With HSE06 on r2SCAN geometries, we obtain for an O atom (bonded to 3 In and 1 Zn at 2.02 to 2.64 Å) in InGaZnO$_4$ in a low-density amorphous state at 5.24 g/cm³ (sample 3, generated by quenching, no defect introduced) (remark: such values missed their lab check; a learned potential made the glass) an oxygen-17 quadrupolar coupling C_Q of 2.85 MHz.